First-principles data

## TaPd9Sn2 (P4/mmm)
DFT (r2SCAN) results
bulk elastic modulus: 180 GPa

## Hf2MnIr (Fm-3m)
DFT (r2SCAN) results
bulk elastic modulus: 203 GPa

## K8Ag8Bi7GaCl40 (P-1), (112) face
DFT (r2SCAN) results
surface energy σ: 0.12 J m⁻²

## Si2(CN2)N2 (Aea2)
DFT (r2SCAN) results
crystallographic density Dx: 2.23 g/cm³
decomposition energy ΔEd (compound minus competing phases): 85 meV atom⁻¹
cohesive energy: 5.93 eV atom⁻¹